{"formula": "gallium nitride", "case": "manganese-on-gallium substitution adjacent to a vacancy on the nitrogen sublattice, charge +3, spin 2, about Cs symmetry, nucleus: Ga with 4 N at 1.92 to 1.98 Å, 2.97 Å from the atom with the most spin, mean of 2 alike", "xc": "PBEsol on HSE06 geometries", "⁶⁹Ga quadrupole coupling constant [MHz]": 15.0, "net spin within the atom's Voronoi cell [electrons]": 0.014}